First-principles data

SrAl2GeO6 in C2/c, Li on Sr's site, in the growth that favours it most / r2SCAN with HSE06 band edges (remark: further charges may be stable) / ΔEf(q = 0) with the Fermi energy at the VBM 2.69 eV / ΔEf(q = -1) with the Fermi energy at the VBM 4.18 eV